Computed values

Si: silicon with 2 Si and 1 Sn added, structure 23d033 by DFT-r2SCAN -> total energy change from the initial state -0.73 eV